Calculated properties

| Compound | Symmetry | Functional | Remark | Undoped Seebeck coefficient with scattering by density of states (300 K) [μV/K] | Undoped Seebeck coefficient with scattering by density of states (600 K) [μV/K] | Undoped Seebeck coefficient with scattering by density of states (900 K) [μV/K] |
|---|---|---|---|---|---|---|
| Ba$_2$SiN$_2$ | Cmce | r2SCAN+SOC | The undoped crystal's own electrons and holes change the coefficient by 10 μV/K or more up to 10²⁰ per cm³ at 300 K, up to 10²⁰ at 600 K and up to 10²¹ at 900 K, and the second set's often at heavier doping and lower temperature too. Those values, of which some even have their sign reversed, hang on the overlap, and on giving electrons and holes the same relaxation time. r2SCAN can close a real gap | 7 | 23 | 15 |